Calculated properties

- triclinic AlGa5MgN2P5 (No. 1), close pair: TM (remark: doubtful: it includes the strain energy of another functional's geometry) pair interaction energy (negative = attractive) 0.064 eV
- orthorhombic Ir4Mo11Ta (No. 71), close pair: optPBE-vdW (remark: doubtful: it includes the strain energy of another functional's geometry) pair interaction energy (negative = attractive) 0.165 eV
- Y2Nb16C9 (C2/m), middle pair: PBEsol (remark: doubtful) pair interaction energy (negative = attractive) -0.155 eV
- Gd2Nb2PO7 (P1), middle pair: HSE06 (remark: doubtful: it includes the strain energy of another functional's geometry) pair interaction energy (negative = attractive) -3.854 eV
- Mg8PSe7 (Immm), close pair: CHGNet 0.3.0 (machine-learned potential) pair interaction energy (negative = attractive) -0.884 eV
- monoclinic B15Ga3O2P16 (No. 8), close pair: HSE06 (remark: doubtful: it includes the strain energy of another functional's geometry) pair interaction energy (negative = attractive) -2.368 eV
- triclinic GeNi2Si5Zr6 (No. 1), far pair: HSE12s (remark: doubtful: it includes the strain energy of another functional's geometry) pair interaction energy (negative = attractive) 0.015 eV
- orthorhombic La8SSb2Se5 (No. 69), close pair: optPBE-vdW (remark: doubtful: it includes the strain energy of another functional's geometry) pair interaction energy (negative = attractive) -0.018 eV